First-principles data

Within PBEsol ΔSCF on r2SCAN+rVV10 geometries, a surface Hf atom (bonded to 5 O and 2 F, and to O of the adsorbate; 1.4 Å below the adsorbate-free surface's top heavy atom) beside reacted hexafluoroacetylacetone (enol) (split into C5HF6O2 (on Hf) and H (on O)) on fluorinated (001) surface of monoclinic HfO2 with a bridging F coverage of 7.6 nm⁻² (0.95 nm⁻² coverage) (remark: its lab check passed, but had no case like this; one of several forms of this termination; the surface is metastable, as it has a lower form; its calibration, in a metal, may not carry over; other products may be lower; less sure for a transition metal in a compound) is found to have a core-level Hf 4f7/2 binding energy (from the vacuum level of the adsorbate-free surface, calibrated to one measured line) of 22.88 eV.
the reaction Ir(EtCp)(chd)* + O* → Ir(cyclo[CH2CHCHCHCHCH])(EtCp)* + OH* on Ir(111) precovered with 5.0 O per nm² (1.61 nm² cell, chd: 1,3-cyclohexadiene) was studied in harmonic transition-state theory on rev-vdW-DF2 (remark: this method missed its lab check on clean surfaces' barriers; an adsorbed state may be short-lived; may be too fast, as any rise to the separated fragments isn't counted), where its log10 of the forward rate constant in s⁻¹ (200 °C, per site at unit coverages) equals 2.3, its log10 of the forward rate constant in s⁻¹ (300 °C, per site at unit coverages) equals 4.2 and its log10 of the forward rate constant in s⁻¹ (400 °C, per site at unit coverages) equals 5.6.
Y on Al's site next to a vacancy of O in α-Al2O3 (R-3c) (net spin 1 μB at charge +1 and 0 μB at charge 0) was studied in DD-r2SCAN (remark: such values missed their lab check), where its emission width at 0 K (electron capture at charge +1) equals 0.76 eV and its emission width at 0 K (hole capture at charge 0) equals 0.78 eV.
the gas-phase oxidative addition Rh(CH2CHCH2)(CO)2 + HBr → RhH(CH2CHCH2)Br(CO)2 was studied in r2SCAN-D4//ωB97X-D3(BJ) (remark: the same calculation in ωB97M-V missed its lab check on activation energies), where its activation enthalpy at 298 K (from separated reactants, singlet path) equals 29.5 kJ/mol.
Within r2SCAN, an O atom (bonded to 2 Ga and 2 Zn; 3.93 Å from the defect) at interstitial H (charge +1; as a hydroxyl; nearest metals In at 2.5 Å, Zn at 2.5 Å, Zn at 2.5 Å, Ga at 2.8 Å and Zn at 3.1 Å) in InGaZnO4 in the amorphous phase (remark: such values missed their lab check; a learned potential made the glass) is found to have a quadrupole coupling C_Q of ¹⁷O of 3.99 MHz and a field-gradient asymmetry η of 0.38.
Within harmonic transition-state theory on r2SCAN+rVV10//rev-vdW-DF2, HCOOH* → CHOH* + O*, Ru(0001), 1.3 chd nm⁻² precoverage (1.59 nm² cell, chd: 1,3-cyclohexadiene) (remark: the same calculation in rev-vdW-DF2 missed its lab check on clean surfaces' barriers; an adsorbed state may be short-lived; the search may have missed a lower arrangement of the layer) is found to have a log10 of the backward rate constant in s⁻¹ (300 °C, per site at unit coverages) of 0.1.
Within LDA, a rutile TiO2 supercell (16 formula units) with 1 In and 1 P substituting for Ti atoms (Cm symmetry, lowest in energy of the configurations tested, zero-stress cell, axes as in ideal rutile (a ≤ b), single domain at constant strain and 0 K) (remark: the same calculation in r2SCAN+rVV10 missed its lab check; the cell is polar, so this may be a frozen ferroelectric's response; undoped rutile TiO2 comes out much too soft) is found to have a permittivity between fields of ±1 MV/cm (along c) of 135, a polarization induced by 1 MV/cm (along c, in the stiffer sense) of 11.29 μC/cm², an energy density stored at 1 MV/cm (along c, in the stiffer sense) of 5.48 J/cm³, a polarization induced by 1 MV/cm (along c, in the softer sense) of 12.48 μC/cm² and an energy density stored at 1 MV/cm (along c, in the softer sense) of 6.25 J/cm³.
Ni-site Ca (Ca_Ni) in Ni3Si (Pm-3m) was studied in PBEsol on r2SCAN geometries (remark: not checked against measurements), where its solution energy (against bulk Ca and bulk Ni) equals 3.09 eV.
(101) cleavage of TiSi (Pnma) (FeB-type structure, b < c < a setting, cleaved across a 0.38 Å interplanar gap, Ti-terminated on both faces) was studied in r2SCAN (remark: r2SCAN probably overstates the clean faces' magnetism), where its rigid separation energy (at a rigid opening of 0.15 Å) equals 0.137 J/m², its rigid separation energy (at a rigid opening of 0.3 Å) equals 0.466 J/m², its rigid separation energy (at a rigid opening of 0.45 Å) equals 0.898 J/m², its rigid separation energy (at a rigid opening of 0.6 Å) equals 1.370 J/m², its rigid separation energy (at a rigid opening of 0.8 Å) equals 1.998 J/m² and its rigid separation energy (at a rigid opening of 1.05 Å) equals 2.716 J/m².
Within rev-vdW-DF2, the reaction Al(CH3CH(CH2)CH3)3* → Al(CH3CH(CH2)CH3)2* + CH3CH(CH2)CH3* on Al-terminated Ni2Al3(10-11) is found to have a Al-C distance in the transition state (breaking bond) of 2.47 Å, a magnitude of the transition state's imaginary frequency (rigid slab) of 89 cm-1, a net Bader charge on the adsorbate in the transition state of -0.71 e and a zero-point correction to the forward barrier of -0.02 eV.
Within HISS, extra O atom at an interstitial site near the amorphous HfO2/amorphous In2O3 interface (1.1 Å into the amorphous In2O3 from interface 2, bonded to 2 In + 1 O at charge +2, bonded to 1 Hf + 3 In at charge -2) (remark: one site in one model; a metastable level in HSE06; the glass itself may hold the carrier; includes a wider rearrangement of the stack; the defect moves or rebonds away from this site; not converged with the cell's size; its depth differs with its charge; the same calculation in HSE06 missed its lab check) is found to have a transition level above valence band of amorphous In2O3 (+1/0) of 0.72 eV.
Ga on Hf's site near the interface of amorphous HfO2 on amorphous InGaZn4O7 (6.0 Å into the amorphous HfO2 from interface 2, at a site bonded to 6 O, Fermi level at the VBM of amorphous InGaZn4O7, against α-Ga and hcp Hf) was studied in HSE06 (remark: one site in one model; a hybrid's energy for a metal is a doubtful reference; not checked against measurements), where its formation energy (charge +2) equals 4.80 eV, its formation energy (charge +1) equals 4.87 eV and its formation energy (charge -1) equals 8.39 eV.
perovskite-type BaZrO3 with 1 Zr and 1 vacancy, both on the Ba sublattice, per 8 formula units (minimum-energy configuration among those tried, full stress relaxation, space group 25, pseudocubic axes a ≤ b ≤ c) was studied in LDA (remark: not checked against measurements; the cell is polar, so this may be a frozen ferroelectric's response; includes local shifts around the defects), where its ionic polarization from formal charges equals 23.1 μC/cm².
Within r2SCAN on HSE06 geometries, In-site Ir (Ir_In) in bixbyite In2O3 (Ia-3) (charge +1, spin 1/2, on the In site with 6 O at a mean 2.18 Å, about Ci symmetry, nucleus: O with 4 In at 2.11 to 2.24 Å, 4.07 Å from the atom with the most spin, mean of 2 alike) is found to have a quadrupole coupling eQVzz/h of ¹⁷O of -1.56 MHz and a net spin on the atom (in its Voronoi cell) of 0.014 electrons.
interstitial Mg in amorphous Y2O3 (charge state q = +2, electron chemical potential at midgap, average over the cells' most stable sites) was studied in r2SCAN+rVV10 on r2SCAN geometries (remark: not checked against measurements; a learned potential made the glass), where its solution energy (against bulk Mg) equals -3.00 eV and its solution energy (against a free Mg atom) equals -4.82 eV.
interstitial Zr in amorphous Si3N4 (charge state q = +4, electron chemical potential at midgap, average over the cells' most stable sites) was studied in r2SCAN+rVV10 on r2SCAN geometries (remark: not checked against measurements; a learned potential made the glass; the guest binds to a flaw of the glass in some cells), where its solution energy (against bulk Zr) equals 2.62 eV and its solution energy (against a free Zr atom) equals -3.34 eV.
Within r2SCAN+rVV10, a shorted capacitor of polar (Pca21) Hf0.5Zr0.5O2 (001) between Nb-ended NbN(111) electrodes (8 cation planes thick, ordered alloy, rock-salt NbN strained to fit the film, abrupt single-domain model, polarization counted from cubic fluorite, polarized from bottom to top, with one O moved from the film's outermost layer into the electrode at the top interface, one per 79 Å², neutral cell, planes counted from the interface that the polarization points away from) (remark: not checked against measurements; an electrode reconstructed) is found to have a density of states at the Fermi level in cation plane 1 of 0.21 per eV per cation, a density of states at the Fermi level in cation plane 2 of 0.013 per eV per cation, a density of states at the Fermi level in cation plane 3 of 0.0013 per eV per cation, a density of states at the Fermi level in cation plane 4 of 0.00013 per eV per cation, a density of states at the Fermi level in cation plane 5 of 0.00025 per eV per cation and a density of states at the Fermi level in cation plane 6 of 0.0027 per eV per cation.
Within HSE06 ΔSCF, a Hf atom (bonded to 5 O at 1.96 to 2.07 Å; 2.3 Å from the defect's centre; 2.1 Å into the amorphous HfO2 from the interface) at an O vacancy with added 2 H (charge +4; at the interface) in a stack of bilayer of a-HfO2 on top of a-In3GaZn2O8 (remark: atoms' shifts narrowly missed their lab check; one small model of the interface; includes a wider rearrangement of the stack; the passivant doesn't stay bonded at the defect; the frozen core made Hf's shifts 21% too large in test molecules) is found to have a core-level Hf 4f binding-energy shift (relative to the same atom without the defect) of 0.98 eV.
Within PBEsol + Landauer transport, the (10-16)[1-210] symmetric tilt grain boundary in hcp Hf (remark: the same calculation in r2SCAN missed its lab check) is found to have a specific resistance of 3.14 fΩ m², a mean electron reflection probability of 65.3 % and a Landauer conductance per area of 0.2079 ×10¹⁵ S/m².
the aqueous cleavage of the Ge-Si bond of Ge(SiH3)(OH)2-SiH3 (a cluster model of SiGe) by OH⁻ (4 further explicit waters, etchant at 1 mol/L, associative path) was studied in r2SCAN-D4/SMD//B3LYP-D4 (remark: this method missed its lab check), where its Gibbs energy of the reactant complex relative to the separated reactants (25 °C) equals -5.8 kJ/mol, its Gibbs energy of the first transition state relative to the separated reactants (Ge-O forms and H transfer, 25 °C) equals 19.8 kJ/mol, its Gibbs energy of the first intermediate relative to the separated reactants (adduct, 25 °C) equals 13.8 kJ/mol, its Gibbs energy of the second transition state relative to the separated reactants (Ge-Si breaks, 25 °C) equals 73.0 kJ/mol, its Gibbs energy of the second intermediate relative to the separated reactants (with the bond broken and a new group on the center, 25 °C) equals 62.6 kJ/mol and its Gibbs energy of the third transition state relative to the separated reactants (H transfer, 25 °C) equals 57.8 kJ/mol.
O-site C (C_O) in ordered Hf0.5Zr0.5O2 (Pc) (1Hf+2Zr-coordinated O site (mean 2.11 Å), net spin polarization 1 μB in the +1 charge state and 0 μB in the 0 charge state, +1 state taken in its metastable configuration) was studied in r2SCAN + one-dimensional multiphonon theory with HSE06 coupling (remark: one charge is never the lowest (negative U); other routes probably dominate; depends on where the coupling is taken; such values missed their lab check badly, and real capture can be far faster), where its direct multiphonon capture cross-section at 300 K (electron capture at charge +1) equals 1.1e-17 cm².
the reaction CH3CO* → CH3* + CO* on Rh(100) was studied in r2SCAN+rVV10//rev-vdW-DF2 (remark: the same calculation in rev-vdW-DF2 missed its lab check), where its activation barrier from the adsorbed reactant equals 1.03 eV.
Within HSE06 at r2SCAN's lattice, B on Al's site next to Sc on Al's site in wurtzite AlN (P63mc) (charge +1, Cs symmetry) is found to have a mean distance from B to 3 N neighbours (for the defect's B) of 1.510 Å.
Within LDA, HfO2 (polar orthorhombic, No. 29) doped with La and V on 6.25% and 6.25% of the cation sites respectively (zero stress, one Hf28La2V2O64 SQS supercell, best unconstrained minimum-energy path found for switching 32 f.u.) (remark: not checked against measurements; the path passes a structure below both polar states) is found to have a switching barrier of 8.5 meV per formula unit.